{"formula": "B1 MgO", "case": "Rh on the Mg site, charge 0, spin 1/2, about D4h symmetry, nucleus: O with 5 Mg at 2.09 to 2.13 Å and 1 Rh at 2.12 Å, 2.12 Å from the atom with the most spin, mean of 4 alike", "xc": "DD-PBE0 on HSE06 geometries", "isotropic ¹⁷O hyperfine constant A_iso [MHz]": -9.91, "¹⁷O dipolar hyperfine coupling T (A∥ = a_iso + 2T) [MHz]": -1.74, "¹⁷O nuclear quadrupole coupling e²Qq/h [MHz]": -3.53, "atomic spin population (Voronoi partitioning) [electrons]": 0.005}
{"formula": "cubic In₂O₃", "case": "vacant In site adjacent to Mo on the In site, charge +1, spin 1/2, on the In site with 6 O at a mean 2.18 Å and the In site with 6 O at a mean 2.19 Å, about C1 symmetry, nucleus: O with 3 In at 2.16 to 2.30 Å, with the most spin", "xc": "PBEsol on HSE06 geometries", "remark": "this charge is never the stable one", "isotropic ¹⁷O hyperfine constant A_iso [MHz]": -20.9, "¹⁷O dipolar hyperfine coupling T (A∥ = a_iso + 2T) [MHz]": -89.8, "¹⁷O nuclear quadrupole coupling e²Qq/h [MHz]": -8.46, "atomic spin population (Voronoi partitioning) [electrons]": 0.626}
{"formula": "monoclinic ZrO2", "sg": "P21/c", "case": "Hf on Zr's site next to Nb on Zr's site, charge -1, spin 1, about C1 symmetry, nucleus: O with 2 Zr at 2.01 to 2.09 Å and 1 Nb at 2.14 Å, 2.14 Å from the atom with the most spin", "xc": "HSE06", "isotropic ¹⁷O hyperfine constant A_iso [MHz]": 3.30, "¹⁷O dipolar hyperfine coupling T (A∥ = a_iso + 2T) [MHz]": -1.36, "¹⁷O nuclear quadrupole coupling e²Qq/h [MHz]": -1.40, "nuclear quadrupole coupling asymmetry η": 0.40, "atomic spin population (Voronoi partitioning) [electrons]": 0.069, "N_s↑ − N_s↓ in the atom's PAW sphere [electrons]": -0.001}
{"formula": "cubic Y₂O₃", "case": "Zn on the Y site, charge 0, spin 1/2, on the Y site with 6 O at a mean 2.28 Å, about C1 symmetry, nucleus: O with 1 Zn at 2.21 Å and 3 Y at 2.26 to 2.35 Å, 3.08 Å from the atom with the most spin, mean of 2 alike", "xc": "HSE06", "remark": "a lower, rearranged state exists", "isotropic ¹⁷O hyperfine constant A_iso [MHz]": -3.39, "¹⁷O dipolar hyperfine coupling T (A∥ = a_iso + 2T) [MHz]": -5.18, "¹⁷O nuclear quadrupole coupling e²Qq/h [MHz]": -2.92, "nuclear quadrupole coupling asymmetry η": 0.13, "atomic spin population (Voronoi partitioning) [electrons]": 0.029, "N_s↑ − N_s↓ in the atom's PAW sphere [electrons]": 0.001}
{"formula": "β-Ga₂O₃", "sg": "C2/m, #12", "case": "Mg on the Ga site adjacent to In on the Ga site, charge 0, spin 1/2, on the Ga site with 6 O at a mean 2.00 Å and the Ga site with 6 O at a mean 2.00 Å, about C1 symmetry, nucleus: O with 3 Ga at 1.85 to 1.93 Å, 2.75 Å from the atom with the most spin", "xc": "HSE06", "isotropic ¹⁷O hyperfine constant A_iso [MHz]": -5.37, "¹⁷O dipolar hyperfine coupling T (A∥ = a_iso + 2T) [MHz]": -6.01, "¹⁷O nuclear quadrupole coupling e²Qq/h [MHz]": 6.58, "nuclear quadrupole coupling asymmetry η": 0.13, "atomic spin population (Voronoi partitioning) [electrons]": 0.031, "N_s↑ − N_s↓ in the atom's PAW sphere [electrons]": 0.001}
{"formula": "baddeleyite-type HfO₂", "case": "Zr on the Hf site adjacent to Si on the Hf site, charge -1, spin 1/2, about C1 symmetry, nucleus: O with 3 Hf at 2.05 to 2.15 Å, 2.75 Å from the atom with the most spin", "xc": "r2SCAN on HSE06 geometries", "remark": "in a test radical the isotropic part was over 25% off the all-electron value", "isotropic ¹⁷O hyperfine constant A_iso [MHz]": -31.9, "¹⁷O dipolar hyperfine coupling T (A∥ = a_iso + 2T) [MHz]": -2.95}
{"formula": "HfZrO₄", "sg": "Pc, #7", "case": "F on the O site adjacent to Al on the Hf site, polar orthorhombic phase, Hf and Zr in alternate (001) planes, charge -1, spin 1/2, on the O site with 2 Hf and 1 Zr at a mean 2.11 Å, about C1 symmetry, nucleus: O with 2 Hf at 2.03 to 2.16 Å and 1 Zr at 2.12 Å, 3.51 Å from the atom with the most spin", "xc": "r2SCAN on HSE06 geometries", "remark": "in a test radical the isotropic part was over 25% off the all-electron value", "isotropic ¹⁷O hyperfine constant A_iso [MHz]": -22.6, "¹⁷O dipolar hyperfine coupling T (A∥ = a_iso + 2T) [MHz]": -3.46}
{"formula": "alpha-Al₂O₃", "sg": "R3̄c, #167", "case": "Ga on the Al site adjacent to Cl on the O site, charge 0, spin 1/2, about C1 symmetry, nucleus: O with 3 Al at 1.81 to 1.93 Å, 2.42 Å from the atom with the most spin", "xc": "DD-PBE0 on HSE06 geometries", "remark": "this charge is never the stable one", "isotropic ¹⁷O hyperfine constant A_iso [MHz]": -34.2, "¹⁷O dipolar hyperfine coupling T (A∥ = a_iso + 2T) [MHz]": -4.84, "¹⁷O nuclear quadrupole coupling e²Qq/h [MHz]": 2.34, "atomic spin population (Voronoi partitioning) [electrons]": 0.036}
{"formula": "rutile TiO2", "sg": "P42/mnm", "case": "Ta on Ti's site, charge 0, spin 1/2, about C2v symmetry, nucleus: O with 3 Ti at 1.86 to 2.03 Å, 2.03 Å from the atom with the most spin, mean of 2 alike, the lower in isotropic coupling's size of 2 such", "xc": "PBEsol on HSE06 geometries", "remark": "the defect's images may have set the spin's place", "isotropic ¹⁷O hyperfine constant A_iso [MHz]": 3.94, "¹⁷O dipolar hyperfine coupling T (A∥ = a_iso + 2T) [MHz]": -1.73, "atomic spin population (Voronoi partitioning) [electrons]": 0.010}
{"formula": "zircon-type HfSiO₄", "case": "Ni on the Hf site, charge 0, spin 1, about C1 symmetry, nucleus: O with 1 Si at 1.61 Å, 1 Ni at 2.02 Å and 1 Hf at 2.08 Å, 2.02 Å from the atom with the most spin", "xc": "r2SCAN on HSE06 geometries", "remark": "in a test radical the isotropic part was over 25% off the all-electron value", "isotropic ¹⁷O hyperfine constant A_iso [MHz]": -22.1, "¹⁷O dipolar hyperfine coupling T (A∥ = a_iso + 2T) [MHz]": -6.67}
{"formula": "rutile SnO2", "sg": "P42/mnm", "case": "Os on Sn's site, charge +3, spin 1/2, about D2h symmetry, nucleus: O with 3 Sn at 2.04 to 2.12 Å, 3.76 Å from the atom with the most spin, mean of 4 alike", "xc": "r2SCAN on HSE06 geometries", "remark": "in a test radical the isotropic part was over 25% off the all-electron value", "isotropic ¹⁷O hyperfine constant A_iso [MHz]": -10.8, "¹⁷O dipolar hyperfine coupling T (A∥ = a_iso + 2T) [MHz]": -3.62}
{"formula": "α-quartz SiO₂", "case": "Cu interstitial defect adjacent to Mg on the Si site, charge +2, spin 3/2, about C1 symmetry, nucleus: O with 1 Si at 1.68 Å and 1 Mg at 1.93 Å, 3.18 Å from the atom with the most spin", "xc": "HSE06", "isotropic ¹⁷O hyperfine constant A_iso [MHz]": -14.5, "¹⁷O dipolar hyperfine coupling T (A∥ = a_iso + 2T) [MHz]": -42.7, "¹⁷O nuclear quadrupole coupling e²Qq/h [MHz]": -14.5, "nuclear quadrupole coupling asymmetry η": 0.42, "atomic spin population (Voronoi partitioning) [electrons]": 0.853, "N_s↑ − N_s↓ in the atom's PAW sphere [electrons]": 0.012}